Task: estimate the r²SCAN+rVV10 result for CdInAsS (R3m).
Answer: mass density 5.20 g/cm3, ΔE vs. competing phases 20 meV per atom and crystal binding energy relative to isolated atoms 3.08 eV atom⁻¹

Q: What does DFT (r2SCAN) give for SrBi2Te4 (Pnma)?
A: The mass density is 6.63 g/cm3, the ΔE vs. competing phases is 46 meV per atom and the crystal binding energy relative to isolated atoms is 2.94 eV atom⁻¹.

Q: What does DFT (r2SCAN) give for rhombohedral Ba$_{2}$BiSbO$_{6}$?
A: The mass density is 7.41 g/cm3, the ΔE vs. competing phases is -42 meV per atom and the crystal binding energy relative to isolated atoms is 4.83 eV atom⁻¹.

Task: estimate the DFT (r2SCAN) result for Zr2V2N3 (C2/m).
Answer: mass density 6.65 g/cm3, crystal binding energy relative to isolated atoms 6.54 eV atom⁻¹ and DOS at the Fermi level 0.466 per eV per atom

Q: What does r²SCAN+rVV10 give for CrTeSe (P3m1)?
A: The mass density is 6.14 g/cm3, the ΔE vs. competing phases is 75 meV per atom, the crystal binding energy relative to isolated atoms is 3.50 eV atom⁻¹ and the DOS at the Fermi level is 0.43 per eV per atom.

Task: estimate the hybrid DFT (HSE06) result for Mg7Ta16VO48 (Fmmm).
Answer: mass density 7.85 g/cm3 and ΔE vs. competing phases 2 meV per atom

Q: What does DFT (r2SCAN) give for Cu$_{2}$CdSiSe$_{3}$S (Cm)?
A: The mass density is 5.18 g/cm3, the ΔE vs. competing phases is 7 meV per atom and the crystal binding energy relative to isolated atoms is 3.52 eV atom⁻¹.

Task: estimate the r²SCAN+rVV10 result for In$_{5}$P$_{3}$Te$_{3}$ (Pmm2).
Answer: mass density 5.29 g/cm3, ΔE vs. competing phases 18 meV per atom and crystal binding energy relative to isolated atoms 3.21 eV atom⁻¹

Task: estimate the DFT (r2SCAN) result for MgIn$_{2}$GeN$_{4}$ (Pmn2$_{1}$).
Answer: mass density 5.84 g/cm3 and crystal binding energy relative to isolated atoms 4.09 eV atom⁻¹

Q: What does DFT (r2SCAN) give for NbGe (Cmcm)?
A: The mass density is 8.22 g/cm3, the ΔE vs. competing phases is 185 meV per atom, the crystal binding energy relative to isolated atoms is 5.43 eV atom⁻¹ and the DOS at the Fermi level is 0.65 per eV per atom.

Q: What does r²SCAN+rVV10 give for BiOS (I4/mmm)?
A: The mass density is 7.64 g/cm3, the ΔE vs. competing phases is 81 meV per atom and the crystal binding energy relative to isolated atoms is 3.75 eV atom⁻¹.

Task: estimate the DFT (r2SCAN) result for TaVO4 (I41md).
Answer: mass density 7.42 g/cm3, ΔE vs. competing phases -35 meV per atom and crystal binding energy relative to isolated atoms 6.94 eV atom⁻¹

Task: estimate the DFT (r2SCAN) result for Ru2TiSi (Fm-3m).
Answer: mass density 8.72 g/cm3, ΔE vs. competing phases -141 meV per atom and crystal binding energy relative to isolated atoms 6.45 eV atom⁻¹

Task: estimate the DFT (r2SCAN) result for Ag$_{2}$Au$_{2}$In (C2/c).
Answer: mass density 13.24 g/cm3, ΔE vs. competing phases 20 meV per atom, crystal binding energy relative to isolated atoms 3.13 eV atom⁻¹ and DOS at the Fermi level 0.29 per eV per atom

Q: What does r²SCAN+rVV10 give for Pb$_{3}$SnTe$_{4}$ (R-3m)?
A: The mass density is 7.73 g/cm3, the ΔE vs. competing phases is 3 meV per atom and the crystal binding energy relative to isolated atoms is 3.28 eV atom⁻¹.

Q: What does DFT (r2SCAN) give for Ba2CuGe2O7 (P-421m)?
A: The mass density is 5.04 g/cm3, the ΔE vs. competing phases is 29 meV per atom and the crystal binding energy relative to isolated atoms is 5.15 eV atom⁻¹.